Simulation summary

crystal	symmetry	case	method	remark	result	measured
Y,W-codoped polar orthorhombic Hf0.5Zr0.5O2 (Pca2₁) with 6.25% Y and 3.12% W on the cation sites	-	stress-free, Zr15Hf14Y2WO64 SQS supercell, one configuration	DFT-r2SCAN	not checked against measurements	a-axis lattice parameter 5.279 Å; unit-cell edge b 5.067 Å; cell parameter c 5.093 Å	-
anatase TiO2 co-doped with 1 In and 1 V on Ti sites per 16 formula units	-	most stable arrangement identified, P1 cell fully relaxed at 0 GPa, ideal anatase axis convention with a ≤ b	DFT (LDA)	not checked against measurements	cell length a 3.747 Å; cell parameter along the b axis 3.755 Å; unit-cell edge length c 9.570 Å; cell volume divided by the number of formula units 33.67 Å^3; largest absolute difference between a cell angle and 90° 0.4 degrees	-
zinc blende ZnO with S on 4.17% of the anion sites	-	Zn48O46S2 supercell, cell shape and volume relaxed to zero stress	r2SCAN+rVV10	not checked against measurements	a-axis lattice parameter 4.571 Å	-
zinc blende AlN with Sr on 8.33% of the cation sites and Zr on 8.33% of the cation sites	-	stress-free, one quasi-random Al40Sr4Zr4N48 cell	DFT (LDA)	not checked against measurements	a-axis lattice parameter 4.475 Å	-
perovskite BaTiO3 with 2 Pb for Ba in 8 formula units	-	one quasi-random cell, stress-free, space group Cm, pseudocubic axes a ≤ b ≤ c	DFT-PBEsol	not checked against measurements	cell length a 3.954 Å; cell parameter along the b axis 3.954 Å; unit-cell edge length c 4.034 Å; cell volume divided by the number of formula units 63.06 Å^3; mean octahedron–anion–octahedron bond angle 171.7 degrees; largest absolute difference between a cell angle and 90° 0.2 degrees	-
GaSb (gallium(III) antimonide)	F-43m, cubic	constant negative pressure, P = −2 GPa	DFT-r2SCAN	-	a-axis length 6.221 Å	GaSb (zincblende, F-43m) at ambient pressure: a = 6.12 Å (293 K)
periodically repeated stack of (100)-oriented TiO2 and SiO2 layers on a common anatase lattice	-	2/2 period, free-standing, P2/m, a, b, c of the ideal anatase parent cell	r2SCAN+rVV10	not checked against measurements	cell length a 3.543 Å; cell parameter along the b axis 3.612 Å; unit-cell edge length c 9.843 Å; cell volume divided by the number of formula units 31.46 Å^3; largest absolute difference between a cell angle and 90° 2.4 degrees	-
zb-GaN:Sr,Zr with Sr on 4.17% and Zr on 4.17% of cation sites	-	stress-free, Ga44Sr2Zr2N48 SQS supercell, one configuration	DFT (LDA)	not checked against measurements	a-axis lattice parameter 4.516 Å	-